crystal  system  functional  calculated widest gap near the Fermi level [eV]  calculated gap between filled and empty levels [eV]  net spin moment of the cell [μB]  largest spin moment on one atom [μB]
K2NiF4-type dicalcium silicate  palladium substituting for calcium, with 10% palladium  TPSSh  2.852  1.897  2  1.322